DFT results

Crystal  Symmetry  Functional  Modulus of rigidity [GPa]  Tensile modulus [GPa]
GaBS3  #167  r2SCAN  34  90